HSE06 gives SrPdCu4 (F-43m) a calculated band gap Eg of 0.00 eV.
PBEsol gives magnesium titanate (Cmcm, No. 63) (with the lattice vectors of MgGeO3) a calculated direct band gap of 2.030 eV. In the lab, unstrained MgTiO3 (R-3) shows a band gap of 3.7 eV (298 K).
r2SCAN predicts that CsYIn2I5Br (P1, No. 1) has a volume of 48.6 Å^3/atom.
MACE-MPA-0 (machine-learned potential) predicts that Rb3AgBr2 (I4/mmm, No. 139) has a Voigt–Reuss–Hill shear modulus of 5.06 GPa, an E_Hill of 12.98 GPa, a c11 of 16.50 GPa, a c12 of 10.19 GPa, a c13 of 4.00 GPa and a c33 of 20.04 GPa.
r2SCAN+D3(BJ)-ATM predicts that Ca3V2O8 (C2/m) has a frequency of the lowest Γ-point optical mode (negative values denote imaginary frequencies) of -71.38 cm⁻¹, an orientationally averaged electronic relative permittivity εr,∞ of 3.721 and a zero-frequency electronic refractive index (directional average) of 1.929. When Ca3V2O8 (R3c) is measured, the refractive index is 1.89 (single crystal, about 2% Nd).
r2SCAN gives AcInS2 (P2_1/m, No. 11) an average distance from the S site to its first coordination shell of 3.011 angstrom.
mBEEF predicts that ScInGa2N4 (I-4, No. 82) has a volume of 13.2 Å^3/atom.
PET-OMat-S+D3(BJ) (machine-learned potential) predicts that Bi4Sb2S3 (P-3m1) has a volume of 28.0 Å^3/atom.